Calculated properties

HSE06 + SOC predicts that Cd$_2$ZnO$_3$ (Imm2) has an intrinsic S$_{aa}$(900 K) of -529 μV K⁻¹, an undoped b-axis Seebeck coefficient at 900 K of -519 μV K⁻¹ and an undoped c-axis Seebeck coefficient at 900 K of -521 μV K⁻¹.
r²SCAN + SOC predicts that AgIn$_3$As$_2$S$_2$ (P-4m2) (remark: The undoped crystal's own electrons and holes change the coefficient by 10 μV/K or more up to 10¹⁸ per cm³ at 300 K, up to 10¹⁹ at 600 K and up to 10²⁰ at 900 K, and the second set's often at heavier doping and lower temperature too. Those values, of which some even have their sign reversed, hang on the gap, and on giving electrons and holes the same relaxation time. r2SCAN usually makes a gap too narrow. HSE06 gives these bands a gap of 0.66 eV) has a Seebeck coefficient S of the undoped material at 300 K of -272 μV K⁻¹, a Seebeck coefficient S of the undoped material at 600 K of -142 μV K⁻¹ and a Seebeck coefficient S of the undoped material at 900 K of -109 μV K⁻¹.
r²SCAN + SOC gives RhAsP (P2$_1$/c) (remark: The undoped crystal's own electrons and holes change the coefficient by 10 μV/K or more up to 10¹⁸ per cm³ at 600 K and up to 10¹⁹ at 900 K, and the second set's often at heavier doping and lower temperature too. Those values hang on the gap, and on giving electrons and holes the same relaxation time. r2SCAN usually makes a gap too narrow. HSE06 gives these bands a gap of 0.87 eV) an intrinsic thermopower along the third most conductive direction at 300 K of 224 μV K⁻¹, an intrinsic thermopower along the third most conductive direction at 600 K of 46 μV K⁻¹ and an intrinsic thermopower along the third most conductive direction at 900 K of 46 μV K⁻¹.
HSE06 + SOC gives YMgIn (P-62m) a Seebeck coefficient S of the undoped material at 300 K of -9 μV K⁻¹, a Seebeck coefficient S of the undoped material at 600 K of -19 μV K⁻¹ and a Seebeck coefficient S of the undoped material at 900 K of -23 μV K⁻¹.
r²SCAN + SOC gives BaAg2SiSe2S2 (C2) a Seebeck coefficient S of the undoped material at 600 K of -229 μV K⁻¹ and a Seebeck coefficient S of the undoped material at 900 K of -143 μV K⁻¹.
r²SCAN + SOC gives InAlSe$_2$ (C2/c) (remark: The undoped crystal's own electrons and holes change the coefficient by 10 μV/K or more up to 10¹⁸ per cm³ at 600 K and up to 10¹⁹ at 900 K, and the second set's often at heavier doping and lower temperature too. Those values, of which some even have their sign reversed, hang on the gap, and on giving electrons and holes the same relaxation time. r2SCAN usually makes a gap too narrow. HSE06 gives these bands a gap of 0.56 eV) an intrinsic thermopower along the third most conductive direction at 300 K of 158 μV K⁻¹, an intrinsic thermopower along the third most conductive direction at 600 K of 121 μV K⁻¹ and an intrinsic thermopower along the third most conductive direction at 900 K of 105 μV K⁻¹.
HSE06 + SOC gives Cs2SnI6 (Fm-3m) a Seebeck coefficient S of the undoped material at 600 K of -316 μV K⁻¹ and a Seebeck coefficient S of the undoped material at 900 K of -236 μV K⁻¹.
r²SCAN + SOC predicts that wurtzstannite Cu$_2$HgGeS$_4$ (remark: The undoped crystal's own electrons and holes change the coefficient by 10 μV/K or more up to 10¹⁹ per cm³ at 600 K and up to 10²⁰ at 900 K, and the second set's often at heavier doping and lower temperature too. Those values, of which some even have their sign reversed, hang on the gap, and on giving electrons and holes the same relaxation time. r2SCAN usually makes a gap too narrow. HSE06 gives these bands a gap of 1.18 eV) has a Seebeck coefficient S of the undoped material at 300 K of -485 μV K⁻¹, a Seebeck coefficient S of the undoped material at 600 K of -244 μV K⁻¹ and a Seebeck coefficient S of the undoped material at 900 K of -168 μV K⁻¹.
HSE06 + SOC gives KSe$_3$ (C2) a Seebeck coefficient S of the undoped material at 600 K of -184 μV K⁻¹ and a Seebeck coefficient S of the undoped material at 900 K of -125 μV K⁻¹.
r²SCAN + SOC gives InSiSe$_3$ (P-31m) an intrinsic S$_{aa}$(900 K) of -533 μV K⁻¹ and an undoped c-axis Seebeck coefficient at 900 K of -358 μV K⁻¹.
r²SCAN + SOC gives LaPt2B (P6222) (remark: The undoped crystal's own electrons and holes change the coefficient by 10 μV/K or more up to 10²¹ per cm³ at 300 K, up to 10²¹ at 600 K and up to 10²¹ at 900 K, and the second set's often at heavier doping and lower temperature too. Those values, of which some even have their sign reversed, hang on the overlap, and on giving electrons and holes the same relaxation time. r2SCAN can close a real gap. HSE06 gives these bands no gap) an intrinsic S$_{aa}$(300 K) of -8 μV K⁻¹, an intrinsic S$_{aa}$(600 K) of -17 μV K⁻¹, an intrinsic S$_{aa}$(900 K) of -23 μV K⁻¹, an undoped c-axis Seebeck coefficient at 300 K of 10 μV K⁻¹, an undoped c-axis Seebeck coefficient at 600 K of 17 μV K⁻¹ and an undoped c-axis Seebeck coefficient at 900 K of 20 μV K⁻¹.
r²SCAN + SOC gives α-YSF (P4/nmm) an intrinsic S$_{aa}$(900 K) of -494 μV K⁻¹ and an undoped c-axis Seebeck coefficient at 900 K of -712 μV K⁻¹.
r²SCAN + SOC predicts that AgAl5Se8 (P-42m) has an intrinsic S$_{aa}$(900 K) of -305 μV K⁻¹ and an undoped c-axis Seebeck coefficient at 900 K of -1157 μV K⁻¹.
r²SCAN + SOC gives Ag$_3$AsO$_4$ (P-43n) (remark: The undoped crystal's own electrons and holes change the coefficient by 10 μV/K or more up to 10²⁰ per cm³ at 300 K, up to 10²⁰ at 600 K and up to 10²¹ at 900 K, and the second set's often at heavier doping and lower temperature too. Those values, of which some even have their sign reversed, hang on the gap, and on giving electrons and holes the same relaxation time. r2SCAN usually makes a gap too narrow. HSE06 gives these bands a gap of 1.23 eV) a Seebeck coefficient S of the undoped material at 300 K of -94 μV K⁻¹, a Seebeck coefficient S of the undoped material at 600 K of -82 μV K⁻¹ and a Seebeck coefficient S of the undoped material at 900 K of -88 μV K⁻¹.
r²SCAN + SOC predicts that HgP$_2$ (R3m) (remark: The undoped crystal's own electrons and holes change the coefficient by 10 μV/K or more up to 10¹⁸ per cm³ at 600 K and up to 10¹⁹ at 900 K, and the second set's often at heavier doping and lower temperature too. Those values, of which some even have their sign reversed, hang on the gap, and on giving electrons and holes the same relaxation time. r2SCAN usually makes a gap too narrow. HSE06 gives these bands a gap of 0.66 eV) has an intrinsic S$_{aa}$(600 K) of -208 μV K⁻¹, an intrinsic S$_{aa}$(900 K) of -118 μV K⁻¹, an undoped c-axis Seebeck coefficient at 600 K of -397 μV K⁻¹ and an undoped c-axis Seebeck coefficient at 900 K of -180 μV K⁻¹.
r²SCAN + SOC predicts that BaAsF (Cmcm) (remark: The undoped crystal's own electrons and holes change the coefficient by 10 μV/K or more up to 10²⁰ per cm³ at 300 K, up to 10²¹ at 600 K and up to 10²¹ at 900 K, and the second set's often at heavier doping and lower temperature too. Those values, of which some even have their sign reversed, hang on the overlap, and on giving electrons and holes the same relaxation time. r2SCAN can close a real gap. HSE06 gives these bands no gap) has a Seebeck coefficient S of the undoped material at 300 K of -2 μV K⁻¹, a Seebeck coefficient S of the undoped material at 600 K of 0 μV K⁻¹ and a Seebeck coefficient S of the undoped material at 900 K of 1 μV K⁻¹.